Simulation summary

Calculations on a tetragonal TaAs(103) contact on fluorite CaF₂(111) with r2SCAN+rVV10 with HSE06 band edges (remark: this method failed a lab check: a barrier's change between two metals on one substrate) yield an Ec − EF at the interface of 3.32 eV and an EF − Ev at the interface of 6.18 eV. With r2SCAN with HSE06 band edges, we obtain for NbSi2 on SiGe(001) an Ec − EF at the interface of 0.696 eV and an EF − Ev at the interface of 0.338 eV. With r2SCAN+rVV10 with HSE06 band edges, we obtain for a fcc Cu(100) contact on orthorhombic BiVO₄(010) (remark: this method failed a lab check: a barrier's change between two metals on one substrate) an Ec − EF at the interface of 0.373 eV and an EF − Ev at the interface of 3.18 eV. With r2SCAN+rVV10 with HSE06 band edges, we obtain for a cubic ScPt₃(111) contact on cubic Mg₂Sn(111) (remark: this method failed a lab check: a barrier's change between two metals on one substrate) an Ec − EF at the interface of 0.0120 eV and an EF − Ev at the interface of 0.0291 eV. Calculations on Pt(001) on ZrSiO4(100) (zircon structure) with r2SCAN+rVV10 with HSE06 band edges yield an Ec − EF at the interface of 2.87 eV. With r2SCAN+rVV10 with HSE06 band edges, we obtain for a fcc Pt(111) contact on cubic ZnAl₂O₄(111), fit 2 (remark: this method failed a lab check: a barrier's change between two metals on one substrate) an Ec − EF at the interface of 3.19 eV and an EF − Ev at the interface of 2.85 eV. With r2SCAN+rVV10 with HSE06 band edges, we obtain for a δ-Ni₂Si(101) contact on cubic AlP(110) (remark: this method failed a lab check: a barrier's change between two metals on one substrate) an Ec − EF at the interface of 0.798 eV and an EF − Ev at the interface of 1.47 eV. With r2SCAN+rVV10 with HSE06 band edges, we obtain for an orthorhombic Cu₂GeTe₃(010) contact on cubic MgTe₂(100) (remark: this method failed a lab check: a barrier's change between two metals on one substrate) an Ec − EF at the interface of 0.810 eV and an EF − Ev at the interface of 0.933 eV. Calculations on I4/mmm WSi2(110) on Fm-3m CaF2(111) with r2SCAN+rVV10 with HSE06 band edges (remark: this method failed a lab check: a barrier's change between two metals on one substrate) yield an Ec − EF at the interface of 3.01 eV and an EF − Ev at the interface of 6.48 eV. With r2SCAN+rVV10 with HSE06 band edges, we obtain for a cubic Ca(100) contact on wolframite InNbO₄(110) (remark: this method failed a lab check: a barrier's change between two metals on one substrate) an Ec − EF at the interface of 0.404 eV and an EF − Ev at the interface of 4.47 eV. With r2SCAN+rVV10 with HSE06 band edges, we obtain for a NiAs-type RhTe(101̄1) contact on wurtz-kesterite Ag₂ZnSiS₄(010) (remark: this method failed a lab check: a barrier's change between two metals on one substrate) an Ec − EF at the interface of 1.52 eV and an EF − Ev at the interface of 1.46 eV. Calculations on Cr(110) deposited on SrO(001) (rock salt type) with r2SCAN+rVV10 with HSE06 band edges yield an Ec − EF at the interface of 1.93 eV. With r2SCAN+rVV10 with HSE06 band edges, we obtain for a hexagonal WC(101̄0) contact on cubic Lu₂O₃(110) (remark: this method failed a lab check: a barrier's change between two metals on one substrate) an Ec − EF at the interface of 2.71 eV and an EF − Ev at the interface of 3.00 eV. Calculations on a rock-salt ErAs(100) contact on orthorhombic GeSe(001) with r2SCAN+rVV10 with HSE06 band edges (remark: this method failed a lab check: a barrier's change between two metals on one substrate; 4f levels left out) yield an Ec − EF at the interface of 0.650 eV and an EF − Ev at the interface of 0.682 eV. With r2SCAN with HSE06 band edges, we obtain for V3Si on InP(001) (remark: this method failed a lab check: a barrier's change between two contacts on one III–V crystal; this method failed a lab check: a barrier's change between two nitrides or other such compounds on Si or Ge) an Ec − EF at the interface of 0.516 eV and an EF − Ev at the interface of 0.820 eV. Calculations on a fcc Au(110) contact on β-KBiS₂(101̄4) with r2SCAN+rVV10 with HSE06 band edges (remark: this method failed a lab check: a barrier's change between two metals on one substrate) yield an Ec − EF at the interface of -0.274 eV and an EF − Ev at the interface of 1.97 eV. Calculations on a fcc Au(111) contact on orthorhombic Ca₂Sn(001) with r2SCAN+rVV10 with HSE06 band edges (remark: this method failed a lab check: a barrier's change between two metals on one substrate) yield an Ec − EF at the interface of 0.542 eV and an EF − Ev at the interface of -0.163 eV. Calculations on a tetragonal ZrH₂(101) contact on monoclinic As₂Se₃(010), fit 2 with r2SCAN+rVV10 with HSE06 band edges (remark: this method failed a lab check: a barrier's change between two metals on one substrate) yield an Ec − EF at the interface of 0.844 eV and an EF − Ev at the interface of 1.12 eV. With r2SCAN+rVV10 with HSE06 band edges, we obtain for a 1T'-MoTe₂(001) contact on triclinic HfZrO₄(110) [baddeleyite (110)] (remark: this method failed a lab check: a barrier's change between two metals on one substrate) an Ec − EF at the interface of 3.29 eV and an EF − Ev at the interface of 2.08 eV. With r2SCAN+rVV10 with HSE06 band edges, we obtain for a fcc Cu(100) contact on tetragonal Sr₃Ti₂O₇(001), fit 2 (remark: this method failed a lab check: a barrier's change between two metals on one substrate) an Ec − EF at the interface of 0.355 eV and an EF − Ev at the interface of 3.10 eV. Calculations on a cubic CoGa(110) contact on cubic GaAs(110) with r2SCAN+rVV10 with HSE06 band edges (remark: this method failed a lab check: a barrier's change between two metals on one substrate) yield an Ec − EF at the interface of 0.316 eV and an EF − Ev at the interface of 0.990 eV. Experiment gives CoGa on GaAs a Schottky barrier for electrons of 0.76 eV (contact codeposited in UHV). Calculations on Nb on SiGe(001) with r2SCAN with HSE06 band edges (remark: this method failed a lab check: a barrier's change between two nitrides or other such compounds on Si or Ge) yield an Ec − EF at the interface of 0.486 eV and an EF − Ev at the interface of 0.548 eV. With r2SCAN+rVV10 with HSE06 band edges, we obtain for a bcc Li(100) contact on tetragonal Sr₄As₂O(001) (remark: this method failed a lab check: a barrier's change between two metals on one substrate) an Ec − EF at the interface of -0.117 eV and an EF − Ev at the interface of 1.86 eV. Calculations on P63mc MoN(10-10) on R-3m NaErS2(10-14) with r2SCAN+rVV10 with HSE06 band edges (remark: this method failed a lab check: a barrier's change between two metals on one substrate; 4f levels left out) yield an Ec − EF at the interface of 1.09 eV and an EF − Ev at the interface of 2.05 eV. Calculations on Pt(111) deposited on In₂O₃(0001) (corundum structure) with r2SCAN+rVV10 with HSE06 band edges yield an Ec − EF at the interface of 0.712 eV. With r2SCAN+rVV10 with HSE06 band edges, we obtain for a trigonal TiSe₂(0001) contact on tetragonal CuInS₂(101) (remark: this method failed a lab check: a barrier's change between two metals on one substrate) an Ec − EF at the interface of 0.572 eV and an EF − Ev at the interface of 0.617 eV. With r2SCAN+rVV10 with HSE06 band edges, we obtain for Cmce Ga(111) on Fm-3m GeTe(110) (remark: this method failed a lab check: a barrier's change between two metals on one substrate) an Ec − EF at the interface of 0.287 eV and an EF − Ev at the interface of -0.00575 eV. Calculations on a tetragonal MoSi₂(001) contact on half-Heusler YPtSb(110) with r2SCAN+rVV10 with HSE06 band edges (remark: this method failed a lab check: a barrier's change between two metals on one substrate) yield an Ec − EF at the interface of 0.744 eV and an EF − Ev at the interface of -0.102 eV. With r2SCAN+rVV10 with HSE06 band edges, we obtain for I4/mmm TiAl3(101) on Immm Sr2PdO3(001) (remark: this method failed a lab check: a barrier's change between two metals on one substrate) an Ec − EF at the interface of 0.627 eV and an EF − Ev at the interface of 1.40 eV. Calculations on a hexagonal AuSn(101̄1) contact on cubic SiC₂N₄(100) with r2SCAN+rVV10 with HSE06 band edges (remark: this method failed a lab check: a barrier's change between two metals on one substrate) yield an Ec − EF at the interface of 3.65 eV and an EF − Ev at the interface of 1.91 eV. Calculations on single-layer WSSe (S side down) contacted by CoSi₂(110) with r2SCAN+rVV10 with HSE06 band edges (remark: this method failed a lab check: a barrier's change between two contacts, against spectra) yield an Ec − EF at the interface of 0.601 eV and an EF − Ev at the interface of 1.33 eV. With r2SCAN+rVV10 with HSE06 band edges, we obtain for Ag(111) deposited on ScPO₄(100) (zircon type) an Ec − EF at the interface of 1.98 eV.